Q: What does r2SCAN+rVV10 give for Y3Pd7Au2 in P4/mmm?
A: The bulk modulus is 142 GPa.

Q: What does r2SCAN give for Y2GaSi in Amm2?
A: The volume is 22.8 Å³/atom.

Task: estimate the r2SCAN result for the (01-15) surface of Mn3Fe3Si2 in R3m.
Answer: surface energy 2.00 J/m2

Task: estimate the r2SCAN result for ZnSi7P2 in I-4m2 (temperature: 300, grain: 20).
Answer: lattice thermal conductivity along c at 300 K by the Boltzmann equation in r2SCAN 21.90 W/(m K)

Q: What does r2SCAN give for Pd4Pt16As5Se11 in P1?
A: The bulk modulus is 142 GPa.

Task: estimate the r2SCAN+U result for Tl2VO3 in P21/m.
Answer: calculated band gap 0.88 eV

When GaN (phase not stated) is measured, the band gap is 3.5 eV (direct, at low temperature).
Q: What does GW (G₀W₀@r2SCAN) give for GaN in I432?
A: The calculated band gap is 2.98 eV.

Task: estimate the LDA result for a LaSn3(0001) slab in R-3m.
Answer: surface energy 0.61 J/m2

Q: What does r2SCAN give for W3MoAl4B4 in Amm2?
A: The bulk modulus is 240 GPa.

Q: What does PBEsol give for ScPt2Ge in Cmcm?
A: The net moment is 0.00 μB/atom.

Q: What does r2SCAN give for TaPdPt2 in Pmmn?
A: The density is 18.23 g/cm³, the energy above competing phases is -34 meV/atom, the cohesive energy is 6.58 eV/atom and the states at Fermi level is 0.41 per eV per atom.

Task: estimate the r2SCAN, with independent particles result for ThAu2Sn in P63/mmc.
Answer: film's extinction coefficient k at 193 nm 2.05, film's refractive index n at 193 nm 1.55 and thickness for an optical density of 3 at 193 nm 53 nm

Task: estimate the Boltzmann equation in PET-MAD, on a structure that the potential relaxed and DFT didn't result for LiCaN in P42/mmc (temperature: 300).
Answer: mean lattice thermal conductivity at 300 K by the Boltzmann equation in a learned potential 12.63 W/(m K), lattice thermal conductivity in its best direction at 300 K by the Boltzmann equation in a learned potential 13.95 W/(m K), lattice thermal conductivity in its worst direction at 300 K by the Boltzmann equation in a learned potential 10.00 W/(m K), ratio of the best direction's lattice thermal conductivity to the worst's at 300 K by the Boltzmann equation in a learned potential 1.40, mean lattice thermal conductivity with one isotope of each element at 300 K by the Boltzmann equation in a learned potential 13.10 W/(m K) and mean width of the phonons, as a share of their frequency, at 300 K by the Boltzmann equation in a learned potential 1.74 %

Task: estimate the HSE06 with spin-orbit coupling result for SrIn2As2 in P63/mmc.
Answer: band gap by HSE06 with spin-orbit coupling 0.45 eV and inversion energy by HSE06 (negative if inverted) 0.45 eV

Task: estimate the r2SCAN result for Sn4Sb in P-3m1.
Answer: energy of formation 0.01 eV/atom

Task: estimate the HSE06 result for La3In5O12 in Ia-3d.
Answer: net moment 0.00 μB/atom

Task: estimate the r2SCAN result for the (110) surface of FeAlGe in I4mm.
Answer: work function 4.26 eV

Q: What does r2SCAN give for a MgHfTaN3(10-11) slab in P-6m2?
A: The surface energy is 2.05 J/m2.

Q: What does r2SCAN give for FeZn3 in R-3m?
A: The largest atomic moment is 2.73 μB, the magnetisation is 0.11 T, the size of the spin polarisation at Fermi level is 1 % and the lead of parallel spins over the best other order is -25 meV per magnetic atom.

Experimentally, IrSbSe (P213) has a density of 11.04 g/cm³ (pyrite type, 298 K, ordered, X-ray density).
Q: What does r2SCAN give for ullmannite-type IrSbSe?
A: The density is 10.80 g/cm³, the energy above competing phases is -120 meV/atom and the cohesive energy is 4.61 eV/atom.

Q: What does r2SCAN+rVV10 give for FeHf4S8 in F-43m?
A: The shear modulus is 28 GPa and the Young's modulus is 74 GPa.

Task: estimate the r2SCAN result for RbGaP2 in P21.
Answer: density 3.43 g/cm³, energy above competing phases 5 meV/atom and cohesive energy 3.14 eV/atom

Task: estimate the r2SCAN result for a Sc2WB6(10-10) slab in P6/mmm.
Answer: work function 3.96 eV

Task: estimate the Boltzmann equation in r2SCAN result for NaCaLuZn3O6 in P212121 (temperature: 300).
Answer: mean lattice thermal conductivity in r2SCAN at 300 K 1.72 W/(m K), lattice thermal conductivity in its worst direction at 300 K by the Boltzmann equation in r2SCAN 1.38 W/(m K), ratio of the best direction's lattice thermal conductivity to the worst's at 300 K by the Boltzmann equation in r2SCAN 1.50, mean width of the phonons, as a share of their frequency, in r2SCAN at 300 K 4.4 % and share of the lattice thermal conductivity that is tunnelling between modes at 300 K by the Boltzmann equation in r2SCAN 38.21 %

Task: estimate the a learned potential, harmonic, on a structure that the potential relaxed and DFT didn't result for TiMo4N3 in Cmcm.
Answer: lowest optical phonon at Γ (negative if imaginary) by a learned potential 83 cm⁻¹, highest phonon at Γ without the LO shift by a learned potential 667 cm⁻¹, lowest phonon among the waves that double the cell (negative if imaginary) by a learned potential 39 cm⁻¹, most imaginary phonon (negative, or 0 if there is none) by a learned potential 0 cm⁻¹, top of the phonon spectrum by a learned potential 674 cm⁻¹ and mean phonon frequency by a learned potential 339 cm⁻¹

Q: What does r2SCAN give for a Sr3Pd2Cu(10-10) slab in P-3m1?
A: The work function is 2.26 eV.

Q: What does Boltzmann equation in the hybrid HSE06 give for Cu5ZnPt2O8 in Immm (temperature: 300) (remark: without scattering by spins)?
A: The mean lattice thermal conductivity at 300 K by the Boltzmann equation in HSE06 is 23.10 W/(m K), the lattice thermal conductivity in its worst direction at 300 K by the Boltzmann equation in HSE06 is 16.29 W/(m K) and the ratio of the best direction's lattice thermal conductivity to the worst's at 300 K by the Boltzmann equation in HSE06 is 1.69.

Task: estimate the r2SCAN+rVV10 result for TlTbSe2 in R-3m.
Answer: volume 28.6 Å³/atom

Q: What does r2SCAN give for In8GaPb2 in C2/m?
A: The bulk modulus is 40 GPa.

Q: What does HSE06 give for Mg3VSe4 in Pm-3m?
A: The calculated band gap is 2.55 eV.

Q: What does PBEsol give for a Cs2RbBi2NbV2O12(130) slab in C2/c?
A: The surface energy is 0.39 J/m2.

Task: estimate the strained cells' stresses (r2SCAN+rVV10) result for RuInGa2 in P21/c (temperature: 300, carriers: holes, doping: 19).
Answer: longitudinal modulus, as AMSET was given it 203 GPa